MACE-MPA-0 (machine-learned potential) gives Li3Ag3NAs [P3m1] an E_f of 0.03 eV per atom. PET-OMat-S (machine-learned potential) gives CoPt3AgCd3 [P4mm, No. 99] an E_f of 0.00 eV per atom. GGA-PBE gives La2TiMoN4 [P-6m2, No. 187] an E_f of -0.97 eV per atom. GGA-PBE predicts that Ba2ZnTeO6 [Fm-3m] (remark: doubtful: it includes the strain energy of another functional's geometry) has an E_f of -1.90 eV per atom. SevenNet-0 (machine-learned potential) gives scandium orthotantalate [Cmc21, No. 36] an E_f of -3.12 eV per atom. GGA-PBEsol gives Ti3MoCo8 [R3m] an E_f of -0.25 eV per atom. GGA-PBE predicts that BiSbS2 [P3m1] (remark: doubtful: it includes the strain energy of another functional's geometry) has an E_f of -0.24 eV per atom. MS2 gives Re3CuZn4 [Im-3m, No. 229] (remark: doubtful: it includes the strain energy of another functional's geometry) an E_f of 0.47 eV per atom. GGA-PBEsol predicts that Sr4ScNbO8 [C2/m, No. 12] (remark: doubtful: it includes the strain energy of another functional's geometry) has an E_f of -3.09 eV per atom. PBE+D3(BJ) gives NbW3S3Se5 [Cm, No. 8] an E_f of -0.76 eV per atom. GGA-PBE gives Dy4VFe3Sn7 [Pmm2] an E_f of -0.25 eV per atom. GGA-PBE predicts that Sr2RuBiO6 [P4/mmm, No. 123] has an E_f of -1.69 eV per atom.